Calculated properties

Q: What does r²SCAN+rVV10 give for PaSe4Br6 (space group No. 2)?
A: The E_hull is 10 meV/atom, the cohesive energy per atom is 3.27 eV/atom, the crystallographic density Dx is 4.62 g cm⁻³ and the ΔHf (incl. SOC) is -0.866 eV/atom.

Task: estimate the r²SCAN+U result for cesium uranium molybdenum oxide (Cs2UMo3O12) (space group No. 13).
Answer: E_hull 46 meV/atom and crystallographic density Dx 5.55 g cm⁻³

Task: estimate the r²SCAN+rVV10 result for mercury gallium chloride (HgGaCl) (space group No. 2).
Answer: E_hull 123 meV/atom, density of states at the Fermi level 0.06 per eV per atom and unrenormalized Sommerfeld coefficient γ0 0.45 mJ/(mol K²)

Task: estimate the r²SCAN+U result for strontium titanium tantalum oxide (Sr3TiTaO7) (space group No. 44).
Answer: E_hull 23 meV/atom

Q: What does DFT-r2SCAN give for Sr7Y6F31 (space group R3)?
A: The E_hull is 11 meV/atom, the cohesive energy per atom is 5.81 eV/atom and the crystallographic density Dx is 4.88 g cm⁻³.

Task: estimate the DFT-r2SCAN result for Rb2CaPd3F12 (space group P-1).
Answer: E_hull 43 meV/atom, cohesive energy per atom 3.77 eV/atom and crystallographic density Dx 4.25 g cm⁻³

Task: estimate the DFT-r2SCAN result for intermetallic HfIn2Ga (space group No. 139).
Answer: E_hull 50 meV/atom

Task: estimate the r²SCAN+U result for lutetium titanium oxide (LuTiO3) (space group No. 9).
Answer: E_hull 21 meV/atom

Task: estimate the DFT-r2SCAN result for HfTiMnIn (space group P4mm).
Answer: E_hull 62 meV/atom

Task: estimate the DFT-r2SCAN result for yttrium palladium germanide (Y3Pd7Ge4) (space group No. 12).
Answer: E_hull 3 meV/atom

Q: What does DFT-r2SCAN give for intermetallic Mg2In8Ga (space group No. 123)?
A: The E_hull is 48 meV/atom.

Task: estimate the r²SCAN+rVV10 result for rubidium sodium neptunium iodide (RbNa2NpI6) (space group No. 146).
Answer: E_hull 52 meV/atom